{"formula": "Sc3Fe2Ge3", "sg": "Cmcm", "xc": "DFT (r2SCAN)", "Sc 3d PDOS at EF (states/eV/Sc atom)": 0.44, "Fe 3d PDOS at EF (states/eV/Fe atom)": 0.77, "Ge 4s PDOS at EF (states/eV/Ge atom)": 0.010, "Ge 4p PDOS at EF (states/eV/Ge atom)": 0.086}
{"formula": "La4Te2S3", "sg": "Cmce, orthorhombic", "xc": "r2SCAN+rVV10", "solar absorptance of an opaque sample [%]": 68, "light transmittance τv of a 10 nm layer [%]": 71, "hyperbolic window width [eV]": 0.00, "⟨ε2^inter⟩ (800–2500 nm)": 15}